Simulation summary

Q: What does r²SCAN give for In2AlGaO6 (space group Cm, No. 8) (remark: doubtful: it includes the strain energy of another functional's geometry)?
A: The energy of mixing from InGaO3 and InAlO3 in the C2/m structure is 4.926 meV/atom.